alpha-quartz SiO2(10-10) carrying 7.6 vicinal silanols per square nanometre, band of the O-H stretch of hydrogen-bonded OH bonded to Si (3 modes per cell) at the reacting site before the step O-H* + HfCl4 → O-HfCl3* + HCl, cell area 1.3 nm² by PBEsol (remark: not checked against measurements; rough, from few k-points) -> infrared band strength per cell, summed over the two in-plane axes 6600 km/mol